Calculated properties

DFT (r2SCAN) run on Rb2KUF6 (#14) (remark: the magnetic order is undecided) finished: maximum local magnetic moment = 2.47 μB, saturation magnetic polarisation Js = 0.17 T
r2SCAN+U+rVV10 run on BeWCl5 (C2/m) finished: maximum local magnetic moment = 1.89 μB, saturation magnetic polarisation Js = 0.00 T, energy advantage of parallel spin alignment over the best alternative arrangement = -47 meV per magnetic atom
DFT (r2SCAN) run on ReFeAl4 (#22) finished: maximum local magnetic moment = 1.82 μB, saturation magnetic polarisation Js = 0.00 T, magnitude of the spin polarization at the Fermi level = 0.0 %, energy advantage of parallel spin alignment over the best alternative arrangement = -5 meV per magnetic atom
DFT (r2SCAN) run on Li3BaCd (#8) finished: maximum local magnetic moment = 0.09 μB, saturation magnetic polarisation Js = 0.02 T